Calculated properties

Mn6PbSn (#187) / r2SCAN meta-GGA / largest local moment: 3.99 μB / net magnetization: 0.68 T / abs((N_↑ − N_↓)/(N_↑ + N_↓)) at EF: 11 % / energy change from FM to the most stable non-FM ordering: -35 meV per magnetic atom
TiV5Ga2 (#115) / DFT (PBEsol) / magnetization M: 0.00 μB/atom
Fe2NbSb (Pmn21) / r2SCAN+rVV10 (remark: the magnetic order is undecided) / largest local moment: 2.90 μB / net magnetization: 0.00 T / abs((N_↑ − N_↓)/(N_↑ + N_↓)) at EF: 0.00 % / energy change from FM to the most stable non-FM ordering: -95 meV per magnetic atom
Sr2FeRuO6 (#225) / r2SCAN meta-GGA / calculated VBM–CBM gap: 1.00 eV
Co2TeBr2 (#119) / r2SCAN+rVV10 / cell volume per atom: 27.1 Å³/atom
NiSn2Te3 (#164) / r2SCAN+rVV10 / theoretical density: 7.01 g/cm3 / formation energy ΔEcp relative to the most competing phases: 128 meV atom⁻¹ / atomization energy per atom: 3.37 eV per atom / density of states at the Fermi energy: 0.36 per eV per atom
calcium selenate (#15) / r2SCAN meta-GGA / theoretical density: 4.60 g/cm3 / atomization energy per atom: 4.16 eV per atom; vs experiment: CaSeO4 (tetragonal, I41/a): density = 3.93 g/cm³
In3C2 (P2/m) / r2SCAN meta-GGA / calculated VBM–CBM gap: 0.00 eV
rammelsbergite (nickel diarsenide) / r2SCAN+rVV10 / heat of formation: -0.30 eV per atom
BCN (#8) / r2SCAN+rVV10 / calculated VBM–CBM gap: 0.43 eV
MgNi5As4 (#59) / r2SCAN+rVV10 / heat of formation: -0.32 eV per atom
PrYCr4Si4 (P4/mmm) / r2SCAN meta-GGA (remark: 4f levels left out) / calculated VBM–CBM gap: 0.00 eV
Cu2MgGeTe4 (#121) / derived from DFT (r2SCAN) / energy gap Eg of the r²SCAN calculation used as input to G₀W₀: 0.37 eV
TiGe5 (#51) / r2SCAN meta-GGA / cell volume per atom: 19.0 Å³/atom
In2HfGeTe6 (#164) / r2SCAN+rVV10 / cell volume per atom: 33.2 Å³/atom
Hf2CO2 (#11) / r2SCAN+rVV10 / cell volume per atom: 11.8 Å³/atom